Within PBEsol, LaGaAsBi (space group C222<sub>1</sub>) (under 1 GPa) is found to have a mean atomic volume of 25.4 Å3/atom.
Within r2SCAN, Al<sub>3</sub>Sr<sub>3</sub>Si<sub>2</sub>SbO<sub>14</sub> (space group P321) is found to have a bulk modulus B of 115 GPa.
V<sub>2</sub>U (space group Fd-3m) (+4.5% axial strain along [001] at fixed cross-section) was studied in r2SCAN, where its average nearest-neighbor distance ⟨d<sub>NN</sub>⟩ equals 2.721 Å, its shortest center-to-vertex distance in the U coordination polyhedron equals 3.025 Å and its largest U–ligand distance in the first coordination shell equals 3.194 Å.
Within EAM (force field), Pt<sub>7</sub>Mo (space group I4/mmm) is found to have an elastic stiffness constant C<sub>44</sub> of 73.31 GPa, a Poisson's ratio (Voigt–Reuss–Hill average) of 0.400, a longitudinal sound velocity v<sub>l</sub> (polycrystalline) of 4.039 km s⁻¹, a polycrystalline shear wave velocity of 1.648 km s⁻¹ and an elastic-constant Debye temperature T<sub>D</sub> of 224.4 K.
Within SCAN+rVV10, PtSnTe<sub>4</sub> (space group C2/m) is found to have a mean atomic volume of 28.6 Å3/atom.
Al<sub>3</sub>In<sub>3</sub>P<sub>2</sub>As<sub>4</sub> (space group P3m1) was studied in GW (G0W0 from HSE06), where its calculated E<sub>g</sub>^dir equals 1.585 eV and its median optical transition energy equals 5.061 eV.
Within PBEsol+DMFT, Hf2VS4Se2 (space group P3m1) is found to have a highest long-lived on-site d-electron moment in the paramagnetic (PM) phase of 0.685 Bohr magnetons, a largest equal-time local magnetic moment of any d shell of 1.895 Bohr magnetons and a quasiparticle mass enhancement 1/Z of 1.731.
Within HSE06, full-Heusler Fe<sub>2</sub>TiGe (space group Fm-3m) is found to have a mean atomic volume of 11.7 Å3/atom.
Re3WTe2S2Se4 (space group Pm) was studied in rev-vdW-DF2, where its mean atomic volume equals 21.2 Å3/atom.
orthorhombic Cs₃TaO₂S₂ (space group Imm2, no. 44) was studied in LDA, where its calculated E<sub>gap</sub> equals 2.78 eV.
AgCuY<sub>2</sub>Se<sub>4</sub> (space group Pm) was studied in MACE-MPA-0 (machine-learned potential) (remark: without LO-TO splitting), where its highest-frequency Γ mode without LO–TO splitting equals 210 cm^-1.
Within r2SCAN+D3(BJ), CH<sub>8</sub>N<sub>4</sub>O<sub>4</sub>Te (space group P-1) is found to have a ρ of 2.670 g/cm³, an average nearest-neighbor distance ⟨d<sub>NN</sub>⟩ of 1.239 Å, an a-axis length of 6.797 Å, a cell parameter along the b axis of 7.057 Å, a unit-cell parameter c of 7.850 Å and a Te-site bond length averaged over the 4 nearest neighbours of 1.822 Å.